Computed values

Formula; Symmetry; System; Theory; Remark; Result
the Si vacancy on Si/Ta-terminated C40 TaSi2(11-20); -; ideal cut, lowest-energy termination; r²SCAN; "not checked against measurements; its lowest form is Si vacancy plus Si on Ta's site plus Ta on Si's site; this ideal face wouldn't be stable in equilibrium"; effective formation energy for the stoichiometric composition of the bulk at 300 °C, relative to that bulk 1.22 eV
reaction H3PO4 + Ta(O)(OH)2(OTa(O)(OH)2) → Ta(O)(OH)2(OP(O)(OH)2) + Ta(O)(OH)3 in aqueous solution; -; 1 mol dm⁻³ in pure water, undissociated forms, no explicit solvent; ωB97M-V/SMD//B3LYP-D4; checked against only a few measurements; "ΔrG(25 °C) 1.4 kJ mol⁻¹; reaction electronic energy 3.3 kJ mol⁻¹"
silica (SiO2); No. 152; α-quartz type, equibiaxial tensile strain in the (0001) plane, relaxed along the plane normal; r²SCAN; -; "length of the most stretched Si–O bond at 12% biaxial strain 1.639 Å; length of the most stretched Si–O bond at 14% biaxial strain 1.647 Å; length of the most stretched Si–O bond at 16% biaxial strain 1.656 Å; length of the most stretched Si–O bond at 18% biaxial strain 1.665 Å; length of the most stretched Si–O bond at 20% biaxial strain 1.675 Å; length of the most stretched Si–O bond at 22% biaxial strain 1.685 Å"
isolated Pd⁰–Ta⁰ atom pair; -; lowest-energy state found, classical scattering from the repulsive branch, as a function of c.m. collision energy; scalar-relativistic LDA; not checked against measurements; "diffusion cross section at 100 eV 4.80 Å²; diffusion cross section at 300 eV 3.25 Å²; diffusion cross section at 1000 eV 1.95 Å²; diffusion cross section at 3000 eV 1.10 Å²"
gas-phase dissociation SnMeF3⁻ → SnMeF2 + F⁻; -; -; ωB97M-V//ωB97X-D3(BJ); not checked against measurements; dissociation energy at 0 K 2.87 eV
pristine Cu(111); -; "reaction Hf(NEtMe)4 → C12H31HfN4* + H* (by C-H scission; Hf(NEtMe)4 = tetrakis(ethylmethylamido)hafnium) at a full inhibitor layer of butanethiol (bound by BuSH → C4H9S* + ½ H2; 6.1 per nm²), less one molecule per cell,, slab cell with a surface area of 1.48 nm²"; r2SCAN+rVV10; "not checked against measurements; an unconfirmed saddle"; "transition-state energy relative to the separated reactants 1.76 eV; Ea from the adsorbed state 2.44 eV; TS energy on the inhibited surface relative to that on the uninhibited surface, each at its best site 3.08 eV"
SiHCl3* → SiCl3* + H* on the Si-terminated Mo5Si3(110) surface; -; -; RPBE//rev-vdW-DF2; the saddle is mainly another motion than the bond's breaking; TS energy vs. gas-phase reactant 0.58 eV
the gas-phase oxidative addition Ru(C2H5)Cp(CO) + SiH2Cl2 → RuH(SiHCl2)(C2H5)Cp(CO); -; -; transition-state theory with Eckart tunneling on PW6B95-D3(BJ)//ωB97X-D3(BJ); "the same calculation in ωB97M-V missed its lab check on rates; may be far slower at low pressure"; "log₁₀ of the rate coefficient in cm³ molecule⁻¹ s⁻¹ at 100 °C in the high-pressure limit -20.1; log₁₀ of the rate coefficient in cm³ molecule⁻¹ s⁻¹ at 200 °C in the high-pressure limit -19.0; log₁₀ of the rate coefficient in cm³ molecule⁻¹ s⁻¹ at 300 °C in the high-pressure limit -18.3; log₁₀ of the rate coefficient in cm³ molecule⁻¹ s⁻¹ at 400 °C in the high-pressure limit -17.8"